Simulation summary

compound & space group & system & method & remark & computed width of the largest electronic gap close to EF [eV] & computed occupied-unoccupied gap [eV] \\
\hline
delafossite CuAlO2 & R-3m & Ta substituting for Cu, 6.25% Ta & DD-r2SCANH & doubtful: the step to a band edge, which was taken from another method's bands, may not hold here & 1.538 & 1.538 \\
HgGaAlTe₄ & I-4 & silicon on the aluminum site (Si_Al), 1 out of 5 & PBEsol & - & 0.924 & 0.000 \\